compound & functional & remark & result \\
\hline
the gas-phase ligand exchange MoHF5 + BH3 → MoH2F4 + BH2F & CCSD(T)//ωB97X-D3(BJ) & not checked against measurements; a species has a lower, rearranged form & ΔH$_{rxn}$ at 298 K -104.0 kJ mol⁻¹ \\
gas-phase ligand exchange between MoOF$_{4}$ and TiCl$_{4}$ to form MoOClF$_{3}$ and TiCl$_{3}$F & ωB97M-V//ωB97X-D3(BJ) & not checked against measurements & ΔH$_{rxn}$ at 298 K -5.5 kJ mol⁻¹; ΔG$_{rxn}$ (100 °C, 1 bar) -14.3 kJ mol⁻¹; ΔG$_{rxn}$ (200 °C, 1 bar) -16.8 kJ mol⁻¹; ΔG$_{rxn}$ (300 °C, 1 bar) -19.3 kJ mol⁻¹; ΔG$_{rxn}$ (400 °C, 1 bar) -21.8 kJ mol⁻¹ \\
gas-phase ligand exchange between Sc(C$_{2}$H$_{5}$)$_{2}$Cl and Zn(C$_{2}$H$_{5}$)$_{2}$ to form Sc(C$_{2}$H$_{5}$)$_{3}$ and Zn(C$_{2}$H$_{5}$)Cl & r2SCAN-D4//ωB97X-D3(BJ) & not checked against measurements & ΔH$_{rxn}$ at 298 K 77.7 kJ mol⁻¹ \\
gas-phase ligand exchange In(CH3)3 + Al(N(CH3)2)3 → In(N(CH3)2)(CH3)2 + Al(N(CH3)2)2(CH3) & PBE0-D3(BJ)//ωB97X-D3(BJ) & not checked against measurements & ΔH$_{rxn}$ at 298 K 33.8 kJ mol⁻¹ \\
gas-phase ligand exchange between MoO$_{2}$Cl$_{2}$ and Ga(CH$_{3}$)$_{3}$ to form MoO$_{2}$(CH$_{3}$)Cl and Ga(CH$_{3}$)$_{2}$Cl & PBE0-D3(BJ)//ωB97X-D3(BJ) & not checked against measurements & ΔH$_{rxn}$ at 298 K -30.9 kJ mol⁻¹ \\
gas-phase ligand exchange between Ga(C$_{2}$H$_{5}$)(CH$_{3}$)$_{2}$ and Zn(C$_{2}$H$_{5}$)$_{2}$ to form Ga(C$_{2}$H$_{5}$)$_{2}$(CH$_{3}$) and Zn(C$_{2}$H$_{5}$)(CH$_{3}$) & ωB97M-V//ωB97X-D3(BJ) & not checked against measurements & ΔH$_{rxn}$ at 298 K -6.3 kJ mol⁻¹; ΔG$_{rxn}$ (100 °C, 1 bar) -4.6 kJ mol⁻¹; ΔG$_{rxn}$ (200 °C, 1 bar) -4.1 kJ mol⁻¹; ΔG$_{rxn}$ (300 °C, 1 bar) -3.7 kJ mol⁻¹; ΔG$_{rxn}$ (400 °C, 1 bar) -3.3 kJ mol⁻¹ \\
gas-phase ligand exchange TiHCpCl2 + AlH3 → TiH2CpCl + AlH2Cl & PW6B95-D3(BJ)//ωB97X-D3(BJ) & not checked against measurements & ΔH$_{rxn}$ at 298 K 31.0 kJ mol⁻¹ \\
gas-phase ligand exchange between Co(CH$_{2}$CHCH$_{2}$)(CO)$_{3}$ and Al(C$_{2}$H$_{5}$)$_{3}$ to form Co(C$_{2}$H$_{5}$)(CO)$_{3}$ and Al(CH$_{2}$CHCH$_{2}$)(C$_{2}$H$_{5}$)$_{2}$ & ωB97M-V//ωB97X-D3(BJ) & not checked against measurements & ΔH$_{rxn}$ at 298 K 67.1 kJ mol⁻¹; ΔG$_{rxn}$ (100 °C, 1 bar) 66.9 kJ mol⁻¹; ΔG$_{rxn}$ (200 °C, 1 bar) 65.9 kJ mol⁻¹; ΔG$_{rxn}$ (300 °C, 1 bar) 64.8 kJ mol⁻¹; ΔG$_{rxn}$ (400 °C, 1 bar) 63.5 kJ mol⁻¹ \\